Calculated properties

* α-cristobalite SiO2(101) with 4.9 single silanols per nm², band of the Si-O stretch of O bonded to La and Si (the higher in wavenumber of 2 such; one mode per cell) at the reacting site after the step La-O-H* + Hf(NMe2)4 → La-O-Hf(NMe2)3* + HNMe2 (earlier: LaCp3 binds at O-H and loses Cp as CpH, then H2O replaces the grafted group's Cp with OH, releasing CpH (twice)), 1.6 nm² cell: r2SCAN+rVV10 (remark: not checked against measurements; other bonds also changed, which the equation doesn't show; the product may have lower forms) IR intensity per cell with the field normal to the surface 210 km/mol